Simulation summary

r2SCAN predicts that the (203) surface of K6Pb2O5 (P-1) (ending in Pb (out of PbO) over half a plane of K12Pb2O8, O (out of PbO) and PbO) has a surface energy σ of 0.4 J m⁻².
r2SCAN predicts that SrMg4Au(100) surface (Pmma, no. 51) (outermost layer half a layer of Mg, subsurface Mg and SrMgAu) has a surface energy σ of 0.8 J m⁻².
r²SCAN+rVV10 predicts that CsGaCl4(100) surface (Pnma, no. 62) (outermost layer Cl, subsurface Cs) has a surface energy σ of 0.2 J m⁻².
r2SCAN gives PtSi(100) surface (P4/nmm, no. 129) (outermost layer PtSi, subsurface PtSi) a surface energy σ of 1.3 J m⁻².
r2SCAN predicts that HoPd2Sn(100) surface (Fm-3m, no. 225) (outermost layer half a layer of Pd, subsurface HoSn) has a surface energy σ of 1.3 J m⁻².
r²SCAN+rVV10 predicts that CsAu3Se2(0001) surface (P-3m1, no. 164) (outermost layer half a layer of Cs, subsurface Se) has a surface energy σ of 0.3 J m⁻².
r2SCAN gives Sc5As4Se(010) surface (Immm, no. 71) (outermost layer Sc5As4Se, subsurface Sc5As4Se) a surface energy σ of 0.7 J m⁻².
r2SCAN gives the (100) surface of SrHo2S4 (Pnma) (ending in Sr over S) a surface energy σ of 0.7 J m⁻².
r²SCAN+rVV10 gives AuSnF6(010) surface (P-1, no. 2) (outermost layer F, subsurface F and F) a surface energy σ of 0.2 J m⁻².
r2SCAN predicts that the (101) surface of CrSb2 (Pnnm) (ending in Sb over Cr) has a surface energy σ of 0.7 J m⁻².
r2SCAN gives HoAgSn(10-10) surface (P6_3mc, no. 186) (outermost layer half a layer of Ho, subsurface AgSn) a surface energy σ of 1.5 J m⁻².
r2SCAN gives the (110) surface of Fe3Ge (Fm-3m) (ending in Fe3Ge over Fe3Ge) a surface energy σ of 1.7 J m⁻².
r²SCAN+rVV10 gives the (001) surface of LaSbOSe2 (P4/nmm) (ending in Se over Sb) a surface energy σ of 0.2 J m⁻².
r2SCAN gives Ce2Pt2Cd(201) surface (P4/mbm, no. 127) (outermost layer half a layer of Cd, subsurface Ce) a surface energy σ of 1.1 J m⁻².
r2SCAN gives the (110) surface of pseudowollastonite-type SrGeO3 (C2/c) (ending in half a plane of SrO2 over O) a surface energy σ of 0.8 J m⁻².
r2SCAN predicts that SrRh2Ge2(101) surface (I4/mmm, no. 139) (outermost layer Ge, subsurface Rh) has a surface energy σ of 1.4 J m⁻².
r2SCAN predicts that syngenite K2Ca(SO4)2·H2O(010) surface (outermost layer K, subsurface 2 O) has a surface energy σ of 0.3 J m⁻².
r2SCAN gives La2MgZnSe5(100) surface (Cmc2_1, no. 36) (outermost layer La2MgZnSe5, subsurface La2MgZnSe5) a surface energy σ of 0.9 J m⁻².
r2SCAN gives the (111) surface of Rh2P (Fm-3m) (ending in Rh over P) a surface energy σ of 1.7 J m⁻².
r2SCAN gives gamma-TiCu(001) surface (P4/nmm, no. 129) (outermost layer Cu, subsurface Ti) a surface energy σ of 2.0 J m⁻².
r2SCAN predicts that the (10-10) surface of Ga(IO3)3 (P63) (ending in O over O, I and O) has a surface energy σ of 0.5 J m⁻².
r²SCAN+rVV10 predicts that In2GeTe(110) surface (I-42d, no. 122) (outermost layer In, subsurface GeTe) has a surface energy σ of 0.6 J m⁻².
r2SCAN gives the (110) surface of YMgAu2 (Fm-3m) (ending in YMgAu2 over YMgAu2) a surface energy σ of 1.1 J m⁻².
r²SCAN+U gives Nd2CoMnO6(010) surface (P2_1/c, no. 14) (outermost layer O, subsurface O and Nd) a surface energy σ of 1.5 J m⁻².